HSE06 on r2SCAN geometries predicts that a Zn atom (bonded to 4 O; 3.54 Å from the defect) at an O vacancy (charge 0; the missing O was bonded to 1 In, 1 Ga and 1 Zn; nearest metals Zn at 2.2 Å, In at 2.2 Å, Ga at 2.6 Å, Zn at 3.2 Å and Zn at 3.3 Å) in low-density amorphous InGaZnO$_4$ (5.53 g/cm³) (remark: such values missed their lab check; a learned potential made the glass; it may ionize in a larger cell) has an electric quadrupole interaction constant C_Q(⁶⁷Zn) of 29.7 MHz. LAK on r2SCAN geometries gives a Zn atom (bonded to 4 O; 3.74 Å from the defect) at an O vacancy (charge +2; the missing O was bonded to 3 In; nearest metals In at 2.1 Å, In at 2.6 Å, In at 3.4 Å, In at 3.5 Å and In at 3.5 Å) in amorphous oxide of In and Zn in the atomic ratio 2:1 (remark: such values missed their lab check; a learned potential made the glass) an electric quadrupole interaction constant C_Q(⁶⁷Zn) of -19.2 MHz.